First-principles data

the gas-phase reaction cyclo[C(CH2CH3)CH2CH2CH2CH2CH] → cyclo[C(CHCH2)CH2CH2CH2CH2CH] + H2 was studied in ωB97M-V//PBE0-D3(BJ) (remark: not checked against measurements), where its enthalpy of reaction at 298 K equals 118.2 kJ mol⁻¹.